| Crystal | System | Theory | Remark | Result |
|---|---|---|---|---|
| the gas-phase protolysis SiH(CH3)3 + CH3OH → SiH(CH3)2(OCH3) + CH4 | - | ωB97M-V//ωB97X-D3(BJ) | - | reaction enthalpy at 298 K -106.1 kJ/mol; Gibbs energy of reaction at 100 °C and 1 bar -102.7 kJ/mol; Gibbs energy of reaction at 200 °C and 1 bar -101.1 kJ/mol; Gibbs energy of reaction at 300 °C and 1 bar -99.5 kJ/mol; Gibbs energy of reaction at 400 °C and 1 bar -97.6 kJ/mol |
| amorphous InGaZnO4 with a low mass density of 5.24 g cm⁻³ | O atom (bonded to 3 Ga; 3.22 Å from the defect) at interstitial H (charge -1; as a hydroxyl; nearest metals In at 2.6 Å, Zn at 2.6 Å, Ga at 3.0 Å, Ga at 3.0 Å and Ga at 3.1 Å) | HSE06 on r²SCAN geometries | such values missed their lab check; a learned potential made the glass; metals trap two of the electrons, and in HSE06 such forms are almost never as stable as charge +1; the sign means little, as η is near 1 | quadrupole coupling C_Q of ¹⁷O 3.84 MHz |
| amorphous SiO2 with 4.1 OH per nm² | Mo atom (in a molecule with no bond to the surface; bonded to 12 C) of intact adsorbed Mo(C6H6)2, coverage 0.69 per nm² | r²SCAN ΔSCF on r²SCAN+rVV10 geometries | its lab check passed, but had no case like this; one small patch, and a learned potential made the glass; the surface is metastable, as it has a lower form; its calibration, in a metal, may not carry over; less sure for a transition metal in a compound | core-level Mo 3d5/2 binding energy (from the vacuum level of the adsorbate-free surface, calibrated to one measured line) 232.64 eV |
| gas-phase dissociation TaCl4(OtBu) → TaCl4 + OtBu | - | B2GP-PLYP-D3(BJ)//ωB97X-D3(BJ) | not checked against measurements | bond dissociation energy at 0 K 4.55 eV |
| reaction Ru(CH2C(CH)CH2)(CO)3* → Ru(CO)3* + CH2C(CH)CH2* on Ru/Si-terminated CsCl-type RuSi(110) | - | rev-vdW-DF2 | - | Ru-C distance in the transition state (breaking bond) 3.43 Å; magnitude of the transition state's imaginary frequency (rigid slab) 36 cm-1; net Bader charge on the adsorbate in the transition state -2.10 e; zero-point correction to the forward barrier -0.06 eV |
| polar orthorhombic (Pca21) ZrO2 with Ge on 6.25% of the cation sites | (111) film at +2% biaxial strain, one quasi-random Zr30Ge2O64 cell, single domain, axis 1 the long one and 3 along the polarization as counted from fluorite | r²SCAN+rVV10 | not checked against measurements; the polar phase is strongly distorted | elastic constant C44 72 GPa; elastic constant C55 25 GPa; elastic constant C66 75 GPa |
| gaseous SiEtF2 | name: ethyldifluorosilicon | binary-encounter-Bethe (BEB) theory on Hartree-Fock orbitals with an ωB97M-V threshold | not checked against measurements | total electron-impact ionization cross section at 70 eV 9.42 Å²; total electron-impact ionization cross section at 100 eV 9.50 Å²; total electron-impact ionization cross section at 200 eV 7.95 Å²; total electron-impact ionization cross section at 500 eV 4.88 Å²; total electron-impact ionization cross section at 1000 eV 3.02 Å² |
| 4H-SiC | P on the C site next to a vacancy on the Si sublattice, hk configuration, Si(h) and C(k) sites, total magnetic moment 1 μ_B for q = 0 and 0 μ_B for q = -1 | HISS | the same atoms are lower as another defect; the spin is unsure; it has rearranged away from the named sites; one charge would lose its carrier to a band; the carrier changes its orbital on the way; one vibration describes it poorly; from an extrapolated curve; such barriers missed their lab check, and real ones can be far lower | classical capture barrier from the configuration-coordinate curves (electron capture at charge 0) 1.73 eV |